ordered AuBr0.5Cl0.5 in #109 / r²SCAN+D3(BJ)-ATM / calculated smallest valence-to-conduction band gap at the same k-point: 2.058 eV
indium vanadate in #88 / DFT (r2SCAN) / calculated smallest valence-to-conduction band gap at the same k-point: 2.122 eV
ordered GeS0.375Se0.25Te0.375 in #12, under 3 GPa / PBE0 / calculated smallest valence-to-conduction band gap at the same k-point: 0.687 eV
Ti2GeO6 in #21, uniaxial [100] strain of +1.2% / HSEsol / calculated smallest valence-to-conduction band gap at the same k-point: 5.401 eV
Cs2CdS2O6 in #166 / HSE06@PBE / calculated smallest valence-to-conduction band gap at the same k-point: 5.112 eV
AgLiTa2O6 in #146, keeping the NaLiTa2O6 lattice / HSE06@PBE / calculated smallest valence-to-conduction band gap at the same k-point: 4.289 eV
ordered In2S2.5Se0.5 in #5 / GW (G0W0@PBE) (remark: doubtful: the step to a band edge, which was taken from another method's bands, may not hold here) / calculated smallest valence-to-conduction band gap at the same k-point: 0.538 eV
Zr3Ge3N8 in #146 / PBE0@PBE / calculated smallest valence-to-conduction band gap at the same k-point: 4.239 eV
ordered CuGa0.5Al0.5O2 in #10, under 10 GPa / PBE+D3 / calculated smallest valence-to-conduction band gap at the same k-point: 1.430 eV
GeSiN2O in #9, (001) plane strained biaxially by +1.5% / PBE0@PBE / calculated smallest valence-to-conduction band gap at the same k-point: 5.693 eV
lithium thiophosphate in #121, (110) plane strained biaxially by +1.5% / HSE06@PBE / calculated smallest valence-to-conduction band gap at the same k-point: 3.864 eV
ordered Ge0.625Si0.375 in #156 / WC / calculated smallest valence-to-conduction band gap at the same k-point: 0.173 eV